DFT results

Formula & Symmetry & System & Functional & Remark & Result \\
\hline
*CH₂CHOH → *CH₂COH + *H over Rh(111) & - & - & rev-vdW-DF2 & this method missed its lab check & activation energy from the adsorbed reactant 0.42 eV; transition-state energy referenced to the vapor-phase reactant -0.91 eV \\
bond-breaking step MoF₂* → MoF* + F* on carbon-precovered molybdenum (110), 10.7 C nm⁻² & - & 1.12 nm² surface supercell & optB88-vdW//rev-vdW-DF2 & the same calculation in rev-vdW-DF2 missed its lab check on clean surfaces' barriers; the layer has a lower arrangement that the search missed; the surface itself rearranges; the layer rearranges into a higher form than its reference, and a lower one may exist; may include a further rebuilding of the surface; the saddle is mainly another motion than the bond's breaking & ETS(covered) − ETS(clean), both relative to the gas phase -2.53 eV \\
dissociation of an isolated MnOF₂ molecule into MnF₂ and O⁻ upon capture of a free electron & - & - & B2GP-PLYP-D3(BJ)//ωB97X-D3(BJ) & not checked against measurements; the double hybrid and the other functionals disagree; spin-contaminated & thermochemical threshold Eth(0 K) 0.30 eV \\
Ag in place of one Rh atom 0.5 Å below the Si-terminated MnP-type RhSi(011) surface & - & axes b < a < c & r2SCAN+rVV10 on rescaled rev-vdW-DF2 geometries & the same calculation in rev-vdW-DF2 missed its lab check on pure metals & substitutional energy of Ag at the Rh site (μ_Ag and μ_Rh from the pure solids) 1.78 eV; energy change on moving the impurity to this site from an equivalent site 3.3 Å below the surface -0.45 eV \\
W (wolfram) & Im3̄m & pulled along [100] under a steady isostatic pressure of 4 GPa, otherwise free to deform, stress and strain zeroed after pressurization & r²SCAN & - & true tensile stress at 15% strain 33.6 GPa; true tensile stress at 17.5% strain 33.1 GPa; true tensile stress at 20% strain 30.5 GPa \\
orthorhombic germanium monoselenide & - & Ru interstitial & HSE06 & a lower state may be missing; less sure for a partly filled d or f shell; this method missed its lab check & (2+/0) thermodynamic transition level above the valence band edge 0.62 eV; (2+/0) thermodynamic transition level below the conduction band edge 0.75 eV \\
a-InGaZnO₄ at a low density of 5.53 g/cm³ & - & O atom (bonded to 1 In and 3 Zn; 3.54 Å from the defect) at interstitial H (charge +1; as a hydroxyl; nearest metals In at 2.6 Å, In at 2.7 Å, Zn at 2.8 Å, Zn at 3.0 Å and In at 3.1 Å) & LAK on r2SCAN geometries & such values missed their lab check; a learned potential made the glass & C_Q (e²qQ/h) of ¹⁷O -1.55 MHz \\
T-phase (P42/nmc) Hf₀.₅Zr₀.₅O₂ (112) film with 6 layers of metal ions and vacuum on both sides & - & bare slab with cations ordered in alternating Hf and Zr planes, Miller indices for a 3.6 × 3.6 × 5.2 Å cell & PBEsol on r2SCAN+rVV10 geometries & not checked against measurements; the film left that phase as it relaxed, and what it became depends on the search & slab energy in excess of the bulk crystal divided by the total area of both surfaces 1.444 J/m^2; relative energy ΔE referenced to monoclinic P21/c bulk 657.5 meV per cation; absolute vacuum-level difference between the two surfaces 0.00 eV \\
Pt₂Si (diplatinum silicide) & I4/mmm & (211) surface, outer planes as cut: Pt/Pt/Si/Pt at depths of 0.0/0.8/1.3/1.7 Å, axes: 4.0 × 4.0 × 6.0 Å & optB88-vdW//rev-vdW-DF2 & not checked against measurements & surface energy γ (at mid-range chemical potentials) 1.90 J/m^2 \\
anosovite-type tritantalum pentanitride & - & substitutional Ru impurity at the Ta site, 8f position, CN = 6 (N), average neighbour distance 2.09 Å & G0W0@r2SCAN + r2SCAN relaxation energies & less sure for a partly filled d or f shell; a charge may not be stable; not converged with the cell's size; not checked against measurements & (2−/3−) thermodynamic transition level above the valence band edge 2.09 eV \\
amorphous SiO₂ surface with OH at an areal density of 4.1 nm⁻² & - & C atom (in a molecule with no bond to the surface; bonded to 3 H and C) of intact adsorbed BuNH2, surface coverage 0.69 nm⁻² & HSE06 ΔSCF on r2SCAN+rVV10 geometries & not checked against measurements; one small patch, and a learned potential made the glass; the surface is metastable, as it has a lower form & core-level C 1s binding-energy shift (relative to C bonded to 3 H and C in gaseous BuNH2) -1.09 eV \\
interstitial N at the coincidence interface of B20 CoSi(001) with Ta-terminated WC-type TaN(0001) & - & Γ = 1/1.54 atoms/nm², 8:21 interface supercell, twisted by 0°, TaN lattice strained -0.5% and -1.5% & PBEsol & not checked against measurements; an idealized interface, with no sites tried inside the TaN; the interface was relaxed in a higher electronic state & segregation energy at the most stable site, relative to an interstitial site in bulk CoSi (negative = favourable) -3.85 eV \\